An O atom (bonded to 2 In and 2 Ga at 1.84 to 2.64 Å) in amorphous In-Ga oxide (In:Ga = 1:5) (defect-free, quenched sample 2) was studied in LAK on r²SCAN geometries (remark: such values missed their lab check; a learned potential made the glass; the sign means little, as η is near 1), where its quadrupole coupling C_Q of ¹⁷O equals -2.69 MHz.
The ligand transfer O* + SOCl2 → O-SOCl* + Cl*, which hands Cl to a top Zn atom (originally bonded to 3 O) on bare (101̄0) surface of wurtzite ZnO (1.34 nm² cell) was studied in RPBE//r²SCAN+rVV10 (remark: not checked against measurements), where its adsorption energy before reaction (negative if bound) equals 0.02 eV, its reaction energy (from the separated reactants to the product) equals -1.69 eV and its reaction energy (from the separated reactants to the product, at the best site found) equals -1.84 eV.
the gas-phase abstraction Ru(PhEt)(chd) + CH3 → Ru(cyclo[C(CHCH3)CHCHCHCHCH])(chd) + CH4 (PhEt: ethylbenzene, chd: 1,3-cyclohexadiene) was studied in ωB97M-V//ωB97X-D3(BJ), where its Eckart tunneling factor at the highest transition state (100 °C) equals 9.1, its Eckart tunneling factor at the highest transition state (200 °C) equals 3.6, its Eckart tunneling factor at the highest transition state (300 °C) equals 2.4 and its Eckart tunneling factor at the highest transition state (400 °C) equals 1.8.
an As dangling bond with one As, one Ga and one In back-bond near the Al₂O₃/As-terminated In₀.₅Ga₀.₅As(001) interface (1.3 Å into the In0.5Ga0.5As from interface 1, the upper As-terminated (001) face of In0.5Ga0.5As against Al2O3, total charge 0, reaction: As• + H2O → As-OH + H) was studied in HISS (remark: one path at one site in one model; the released atom ends up bonded, not free; an end point may not be fully relaxed; may include a change elsewhere in the stack; more than one step, with one saddle converged; the path dips below its start; not checked against measurements), where its forward barrier equals 2.21 eV.